With hybrid DFT (HSE06), we obtain for SrRe2N4 [Cmm2] a calculated band-gap energy of 0.8 eV. Calculations on LiCuSe [P4/nmm] with DFT (r2SCAN) yield a ρ of 4.99 g/cc and an atomisation energy per atom of 3.38 eV per atom. Calculations on Fe7PdN [I-4m2] with DFT (r2SCAN) yield a mean atomic volume of 12 Å³/atom. Calculations on Li7TmPt2 [P6/mmm] with DFT (r2SCAN) yield an E_f of -0.4 eV per atom. Calculations on TlGa2F9 [P321] with r2SCAN+rVV10 yield a net magnetic moment μ of 0.0 μB per atom. With hybrid DFT (HSE06), we obtain for AgBe2AlTe4 [I-4] a calculated band-gap energy of 2.3 eV. With DFT (r2SCAN), we obtain for CoCu3Al6 [P3m1] a net magnetic moment μ of 0.0 μB per atom. Calculations on Y4Mg2Se3S5 [Cm] with DFT (r2SCAN) yield a mean atomic volume of 26 Å³/atom. With hybrid DFT (HSE06), we obtain for Bi3AlO6 [R3] a calculated direct band gap of 3.30 eV. With DFT (r2SCAN), we obtain for LiCaGdSn [F-43m] a calculated band-gap energy of 0.0 eV. Calculations on IrCuGe [Fdd2] with DFT (r2SCAN) yield a net magnetic moment μ of 0.0 μB per atom. With DD-RSH-CAM with spin-orbit coupling, we obtain for Ca2PbCl6 [Immm] a calculated band-gap energy of 5.9 eV. With DD-r2SCANH with spin-orbit coupling, we obtain for RaTiO3 [Cmcm] an offset of the lowest direct gap above the band gap computed with DD-r²SCANH of 0.38 eV. Calculations on ordered K0.2Na0.8F [R-3m] with r2SCAN+U yield a net magnetic moment μ of 0.0 μB per atom. With r2SCAN+U, we obtain for Cs2PbMnF6 [R-3m] an E_f of -2.9 eV per atom. With hybrid DFT (HSE06), we obtain for ZnAlPSe [Pmc2_1] an E_f of -0.8 eV per atom. With r2SCAN+U, we obtain for Mg2Co3O8 [P-1] an E_f of -1.6 eV per atom. With DFT (r2SCAN), we obtain for In2ZrF6 [P-3m1] a ρ of 3.78 g/cc, a formation energy with respect to competing phases of 31 meV per atom and an atomisation energy per atom of 4.80 eV per atom. With DFT (PBE), we obtain for TaCrFe4Ge2 [R-3m] a maximum local moment m_max of 1.95 Bohr magnetons, a magnetization of 0.36 T, an absolute spin polarisation at the Fermi level of 100 % and a lowest energy among non-FM spin configurations, referenced to FM of 58 meV per magnetic atom. Calculations on FeO2 [P4_2/mnm] with DFT (r2SCAN) yield a ρ of 4.94 g/cc and an atomisation energy per atom of 4.87 eV per atom. Calculations on LaCeNi2P2 [P-3m1] with DFT (r2SCAN) yield a modulus of rigidity of 56 GPa and an elastic modulus of 144 GPa. Calculations on Sr2VH2O2 [I4/mmm] with r2SCAN linear response yield a magnon bandwidth from linear-response theory of 122 meV and a Weiss constant θ from linear-response Jij of -730 K. Calculations on NaVSe2 [R-3m] with DFT (r2SCAN) yield a calculated direct band gap of 0.46 eV. With r2SCANh, we obtain for Na2SrO2 [Fdd2] a net magnetic moment μ of 0.0 μB per atom.